Calculated properties

According to HSE06 on r2SCAN geometries, an O atom (neighbours Zn at 1.92 Å (which has 4 O), Zn at 2.02 Å (4 O), In at 2.16 Å (5 O), Zn at 2.16 Å (4 O); 2.25 Å from the defect) at an O vacancy (charge 0; the missing O was bonded to 3 In and 1 Zn; nearest metals In at 1.9 Å, Zn at 2.3 Å, In at 2.4 Å, In at 2.5 Å and Zn at 2.8 Å) in a-InGaZnO (In:Ga:Zn = 2:1:3) (remark: such values missed their lab check; a learned potential made the glass; it may ionize in a larger cell) has a ¹⁷O NMR quadrupolar coupling parameter C_Q of 1.92 MHz and an asymmetry parameter η of the electric field gradient tensor of 0.27.
According to LAK on r2SCAN geometries, an O atom (bonded to 1 Ga and 3 Zn at 1.83 to 2.07 Å) in a-Ga-Zn-O (cation ratio Ga:Zn = 1:5) (defect-free, quenched sample 3) (remark: such values missed their lab check; a learned potential made the glass) has a ¹⁷O NMR quadrupolar coupling parameter C_Q of -2.68 MHz.
According to LAK on r2SCAN geometries, an O atom (bonded to 1 In and 2 Ga at 1.83 to 2.07 Å) in a-In-Ga-O (cation ratio In:Ga = 1:5) (defect-free, quenched sample 6) (remark: such values missed their lab check; a learned potential made the glass) has a ¹⁷O NMR quadrupolar coupling parameter C_Q of 4.22 MHz.
According to LAK on r2SCAN geometries, an O atom (bonded to 2 Ga and 1 Zn; 3.87 Å from the defect) at an O vacancy holding two H (charge +2; as one H on metal and a hydroxyl; the missing O was bonded to 1 In, 1 Ga and 1 Zn; nearest metals Ga at 2.1 Å, Zn at 2.2 Å, In at 2.7 Å, Ga at 2.8 Å and Zn at 3.1 Å) in a-InGaZnO (In:Ga:Zn = 1:4:1) (remark: such values missed their lab check; a learned potential made the glass) has a ¹⁷O NMR quadrupolar coupling parameter C_Q of 5.76 MHz.
According to LAK on r2SCAN geometries, an O atom (bonded to 3 In; 2.67 Å from the defect) at an O vacancy with one H 2.6 Å away (charge -1; as H on metal; the missing O was bonded to 3 In; the metals nearest to the vacant site are In at 1.6 Å, In at 2.2 Å, In at 2.5 Å, In at 2.8 Å and Ga at 3.0 Å) in a-In-Ga-O (cation ratio In:Ga = 3:1) (remark: such values missed their lab check; a learned potential made the glass; it may ionize in a larger cell; metals trap two of the electrons, and in HSE06 such forms are almost never as stable as charge +1) has a ¹⁷O NMR quadrupolar coupling parameter C_Q of 4.58 MHz.
At the LAK on r2SCAN geometries level, an O atom (bonded to 4 In; 3.83 Å from the defect) at an O vacancy holding one H (charge +1; as H on metal; the missing O was bonded to 3 In and 1 Zn; nearest metals In at 2.1 Å, In at 2.2 Å, Zn at 2.2 Å, In at 2.4 Å and Ga at 2.9 Å) in a-InGaZnO (In:Ga:Zn = 3:1:1) (remark: such values missed their lab check; a learned potential made the glass) shows a ¹⁷O NMR quadrupolar coupling parameter C_Q of 1.20 MHz.
At the HSE06 on r2SCAN geometries level, an O atom (bonded to 2 In, 1 Ga and 1 Zn; 2.60 Å from the defect) at interstitial H (charge -1; as H on metal; nearest metals Ga at 1.6 Å, In at 2.0 Å, Zn at 3.0 Å, Ga at 3.1 Å and In at 3.5 Å) in a-InGaZnO (In:Ga:Zn = 2:3:1) (remark: such values missed their lab check; a learned potential made the glass; usually not the lowest form at this charge; includes a lasting rearrangement of the glass) shows a ¹⁷O NMR quadrupolar coupling parameter C_Q of -2.98 MHz.
At the HSE06 on r2SCAN geometries level, an O atom (bonded to 2 In and 2 Zn; 3.71 Å from the defect) at interstitial H (charge +1; as a hydroxyl; nearest metals Ga at 2.4 Å, Ga at 2.8 Å, Ga at 2.8 Å, Zn at 2.8 Å and Ga at 2.9 Å) in a-InGaZnO (In:Ga:Zn = 1:2:1) (remark: such values missed their lab check; a learned potential made the glass; includes a lasting rearrangement of the glass) shows a ¹⁷O NMR quadrupolar coupling parameter C_Q of 2.26 MHz.
According to HSE06 on r2SCAN geometries, an O atom (bonded to 3 In; to 4 In without the defect; 1.52 Å from the defect) at an O vacancy (charge +2; the missing O was bonded to 4 In; nearest metals In at 2.4 Å, In at 2.4 Å, In at 2.4 Å, In at 2.5 Å and In at 3.1 Å) in amorphous form of In<sub>2</sub>O<sub>3</sub> (remark: such values missed their lab check; a learned potential made the glass) has a ¹⁷O NMR quadrupolar coupling parameter C_Q of 3.91 MHz.
According to HSE06 on r2SCAN geometries, an O atom (bonded to 3 Ga and 1 Zn; 3.72 Å from the defect) at an O vacancy (charge +2; the missing O was bonded to 3 Ga; nearest metals Ga at 1.7 Å, Ga at 2.4 Å, Ga at 2.7 Å, Ga at 2.9 Å and Ga at 3.2 Å) in a-Ga-Zn-O (cation ratio Ga:Zn = 5:1) (remark: such values missed their lab check; a learned potential made the glass) has a ¹⁷O NMR quadrupolar coupling parameter C_Q of 2.83 MHz.
At the LAK on r2SCAN geometries level, an O atom (bonded to 3 In; 2.37 Å from the defect) at an O vacancy holding two H (charge +2; as one H on metal and a hydroxyl; the missing O was bonded to 3 In; nearest metals In at 1.9 Å, In at 2.2 Å, In at 2.7 Å, In at 3.1 Å and In at 3.3 Å) in a-In-Zn-O (cation ratio In:Zn = 5:1) (remark: such values missed their lab check; a learned potential made the glass) shows a ¹⁷O NMR quadrupolar coupling parameter C_Q of 4.25 MHz.
According to HSE06 on r2SCAN geometries, an O atom (bonded to 1 In, 1 Ga and 1 Zn; 2.15 Å from the defect) at interstitial H (charge -1; as a hydroxyl; nearest metals Ga at 2.6 Å, Ga at 2.7 Å, In at 2.9 Å, Ga at 3.0 Å and Ga at 3.4 Å) in amorphous InGaZnO4 (remark: such values missed their lab check; a learned potential made the glass; metals trap two of the electrons, and in HSE06 such forms are almost never as stable as charge +1; includes a lasting rearrangement of the glass; the sign means little, as η is near 1) has a ¹⁷O NMR quadrupolar coupling parameter C_Q of -5.66 MHz.
According to HSE06 on r2SCAN geometries, an O atom (bonded to 1 In and 2 Zn; 3.03 Å from the defect) at an O vacancy holding two H (charge 0; as two H on metals; the missing O was bonded to 2 In and 1 Zn; nearest metals Zn at 2.0 Å, In at 2.1 Å, Zn at 2.9 Å, In at 3.1 Å and Zn at 3.4 Å) in a-InGaZnO (In:Ga:Zn = 2:1:2) (remark: such values missed their lab check; a learned potential made the glass; includes a lasting rearrangement of the glass) has a ¹⁷O NMR quadrupolar coupling parameter C_Q of 5.61 MHz.
At the LAK on r2SCAN geometries level, an O atom (bonded to 1 Ga and 2 Zn; 1.72 Å from the defect) at interstitial H (charge -1; as a hydroxyl; nearest metals Ga at 2.4 Å, Ga at 2.5 Å, Zn at 2.8 Å, Ga at 2.8 Å and Zn at 3.3 Å) in a-Ga-Zn-O (cation ratio Ga:Zn = 1:2) (remark: such values missed their lab check; a learned potential made the glass; it may ionize in a larger cell; metals trap two of the electrons, and in HSE06 such forms are almost never as stable as charge +1; includes a lasting rearrangement of the glass; the sign means little, as η is near 1) shows a ¹⁷O NMR quadrupolar coupling parameter C_Q of -2.62 MHz.
At the HSE06 on r2SCAN geometries level, an O atom (bonded to 4 In; 2.56 Å from the defect) at interstitial H (charge -1; as H on metal; nearest metals In at 1.8 Å, In at 1.9 Å, Zn at 2.9 Å, In at 3.0 Å and In at 3.2 Å) in amorphous In-Zn oxide (In:Zn = 2:1) (remark: such values missed their lab check; a learned potential made the glass; usually not the lowest form at this charge) shows a ¹⁷O NMR quadrupolar coupling parameter C_Q of -2.79 MHz.
According to HSE06 on r2SCAN geometries, an O atom (bonded to 1 In and 3 Zn; 3.33 Å from the defect) at two interstitial H from a split H2 (charge 0; as one H on metal and a hydroxyl; the metals nearest to either H are Zn at 1.6 Å, Zn at 1.7 Å, Zn at 2.5 Å, Zn at 2.5 Å and In at 2.7 Å) in a-In-Zn-O (cation ratio In:Zn = 1:3) (remark: such values missed their lab check; a learned potential made the glass; includes a lasting rearrangement of the glass) has a ¹⁷O NMR quadrupolar coupling parameter C_Q of 3.05 MHz.
According to r2SCAN, an O atom (bonded to 3 In and 1 Zn; 3.71 Å from the defect) at an O vacancy (charge 0; the missing O was bonded to 2 In and 1 Ga; nearest metals Ga at 1.5 Å, In at 1.6 Å, In at 2.3 Å, In at 3.2 Å and In at 3.5 Å) in a-InGaZnO (In:Ga:Zn = 10:1:1) (remark: such values missed their lab check; a learned potential made the glass) has a ¹⁷O NMR quadrupolar coupling parameter C_Q of -4.47 MHz and an asymmetry parameter η of the electric field gradient tensor of 0.34.
At the r2SCAN level, an O atom (bonded to 2 In and 2 Zn; 3.22 Å from the defect) at interstitial H (charge +1; as a hydroxyl; nearest metals In at 2.6 Å, In at 2.7 Å, In at 2.8 Å, In at 2.9 Å and Ga at 3.1 Å) in a-InGaZnO (In:Ga:Zn = 4:2:3) (remark: such values missed their lab check; a learned potential made the glass) shows a ¹⁷O NMR quadrupolar coupling parameter C_Q of 1.66 MHz and an asymmetry parameter η of the electric field gradient tensor of 0.22.
At the HSE06 on r2SCAN geometries level, an O atom (bonded to 1 Ga and 3 Zn; 3.01 Å from the defect) at an O vacancy holding one H (charge +1; as H on metal; the missing O was bonded to 4 Zn; nearest metals Zn at 1.8 Å, Zn at 2.1 Å, Zn at 2.7 Å, Zn at 2.8 Å and Ga at 3.5 Å) in amorphous In-Ga-Zn oxide (In:Ga:Zn = 1:3:6) (remark: such values missed their lab check; a learned potential made the glass) shows a ¹⁷O NMR quadrupolar coupling parameter C_Q of 4.22 MHz.
According to r2SCAN with semicore states, an O atom (bonded to 2 Ga and 1 Zn at 1.84 to 1.94 Å) (the 2nd highest in coupling of 3 such) in a-Ga-Zn-O (cation ratio Ga:Zn = 2:1) (defect-free, quenched sample 5) (remark: such values missed their lab check; a learned potential made the glass) has a ¹⁷O NMR quadrupolar coupling parameter C_Q of 4.69 MHz.
According to HSE06 on r2SCAN geometries, an O atom (neighbours Ga at 1.91 Å (which has 3 O), Ga at 2.06 Å (6 O), In at 2.16 Å (4 O), In at 2.29 Å (6 O); 3.27 Å from the defect) at an O vacancy holding one H (charge -1; as H on metal; the missing O was bonded to 1 In, 2 Ga and 1 Zn; nearest metals Ga at 1.8 Å, In at 1.9 Å, Ga at 2.3 Å, Zn at 2.3 Å and Ga at 3.5 Å) in a-InGaZnO (In:Ga:Zn = 3:2:1) (remark: such values missed their lab check; a learned potential made the glass; metals trap two of the electrons, and in HSE06 such forms are almost never as stable as charge +1) has a ¹⁷O NMR quadrupolar coupling parameter C_Q of 2.89 MHz and an asymmetry parameter η of the electric field gradient tensor of 0.21.
At the LAK on r2SCAN geometries level, an O atom (bonded to 2 In and 2 Zn; 2.29 Å from the defect) at an O vacancy with one H 3.6 Å away (charge -1; as H on metal; the missing O was bonded to 2 In and 2 Zn; the metals nearest to the vacant site are In at 1.8 Å, In at 2.1 Å, Zn at 2.3 Å, Zn at 2.4 Å and In at 3.5 Å) in amorphous In-Ga-Zn oxide (In:Ga:Zn = 1:1:4) (remark: such values missed their lab check; a learned potential made the glass; it may ionize in a larger cell; metals trap two of the electrons, and in HSE06 such forms are almost never as stable as charge +1) shows a ¹⁷O NMR quadrupolar coupling parameter C_Q of 1.66 MHz.
At the LAK on r2SCAN geometries level, an O atom (bonded to 4 In; 2.27 Å from the defect) at an O vacancy (charge +2; the missing O was bonded to 3 In; nearest metals In at 2.1 Å, In at 2.3 Å, In at 2.4 Å, In at 3.0 Å and In at 3.2 Å) in a-InGaZnO (In:Ga:Zn = 5:1:6) (remark: such values missed their lab check; a learned potential made the glass; the sign means little, as η is near 1) shows a ¹⁷O NMR quadrupolar coupling parameter C_Q of 1.54 MHz.
At the r2SCAN with semicore states level, an O atom (bonded to 3 Ga at 1.85 to 2.02 Å) in amorphous Ga2O3 (defect-free, quenched sample 5) (remark: such values missed their lab check; a learned potential made the glass) shows a ¹⁷O NMR quadrupolar coupling parameter C_Q of 6.07 MHz.
At the LAK on r2SCAN geometries level, an O atom (bonded to 2 In and 1 Ga; to 3 In and 1 Ga without the defect; 3.53 Å from the defect) at interstitial H (charge -1; as a hydroxyl; nearest metals Ga at 2.5 Å, In at 2.6 Å, In at 2.7 Å, Ga at 2.8 Å and In at 3.5 Å) in a-In-Ga-O (cation ratio In:Ga = 2:1) (remark: such values missed their lab check; a learned potential made the glass; it may ionize in a larger cell; metals trap two of the electrons, and in HSE06 such forms are almost never as stable as charge +1) shows a ¹⁷O NMR quadrupolar coupling parameter C_Q of 5.19 MHz.
At the LAK on r2SCAN geometries level, an O atom (bonded to 1 Ga and 3 Zn at 1.87 to 2.08 Å) in amorphous Ga-Zn oxide (Ga:Zn = 1:1) (defect-free, quenched sample 8) (remark: such values missed their lab check; a learned potential made the glass) shows a ¹⁷O NMR quadrupolar coupling parameter C_Q of -1.77 MHz.
At the LAK on r2SCAN geometries level, an O atom (bonded to 2 In and 1 Ga at 1.84 to 2.14 Å) in a-InGaZnO (In:Ga:Zn = 4:1:1) (defect-free, quenched sample 7) (remark: such values missed their lab check; a learned potential made the glass) shows a ¹⁷O NMR quadrupolar coupling parameter C_Q of 4.92 MHz.
At the r2SCAN level, an O atom (bonded to 3 In and 1 Zn; 2.60 Å from the defect) at an O vacancy with one H 3.7 Å away (charge +1; as H on metal; the missing O was bonded to 3 In and 1 Zn; the metals nearest to the vacant site are Zn at 1.6 Å, In at 2.1 Å, In at 2.6 Å, Zn at 3.0 Å and In at 3.0 Å) in amorphous In-Ga-Zn oxide (In:Ga:Zn = 5:1:3) (remark: such values missed their lab check; a learned potential made the glass) shows a ¹⁷O NMR quadrupolar coupling parameter C_Q of 2.29 MHz and an asymmetry parameter η of the electric field gradient tensor of 0.76.
According to LAK on r2SCAN geometries, an O atom (bonded to 3 In and 1 Zn at 2.10 to 2.34 Å) in a-In-Zn-O (cation ratio In:Zn = 1:1) (defect-free, quenched sample 7) (remark: such values missed their lab check; a learned potential made the glass) has a ¹⁷O NMR quadrupolar coupling parameter C_Q of -3.05 MHz.
At the r2SCAN level, an O atom (bonded to 2 In and 1 Ga; 3.76 Å from the defect) at interstitial H (charge +1; as a hydroxyl; nearest metals Ga at 2.4 Å, In at 2.6 Å, Ga at 3.1 Å, Ga at 3.2 Å and In at 3.2 Å) in amorphous In-Ga oxide (In:Ga = 1:2) (remark: such values missed their lab check; a learned potential made the glass; includes a lasting rearrangement of the glass) shows a ¹⁷O NMR quadrupolar coupling parameter C_Q of 6.10 MHz and an asymmetry parameter η of the electric field gradient tensor of 0.57.
According to r2SCAN, an O atom (bonded to 1 In and 2 Zn; to 2 In and 2 Zn without the defect; 3.38 Å from the defect) at interstitial H (charge -1; as a hydroxyl; nearest metals Zn at 2.3 Å, In at 2.4 Å, Zn at 2.5 Å, Zn at 2.6 Å and In at 3.1 Å) in amorphous In-Zn oxide (In:Zn = 1:2) (remark: such values missed their lab check; a learned potential made the glass; it may ionize in a larger cell; metals trap two of the electrons, and in HSE06 such forms are almost never as stable as charge +1; includes a lasting rearrangement of the glass) has a ¹⁷O NMR quadrupolar coupling parameter C_Q of 5.10 MHz and an asymmetry parameter η of the electric field gradient tensor of 0.50.